Simulation summary

RbAgNpCl6 (space group P-31c)
functional: r²SCAN+U
magnetisation: 0.11 T

VCo6Al5 (space group Cmmm)
functional: r²SCAN
states at the Fermi level: 0.35 per eV per atom

CsRb2CrCl6 (space group P21/c)
functional: r²SCAN+U+rVV10
energy above hull: 45 meV/atom
density: 3.02 g/cm³

Ag4MgMo2Te8O24 (space group P1)
functional: r²SCAN+U
mean electron mass: 7.10 electron masses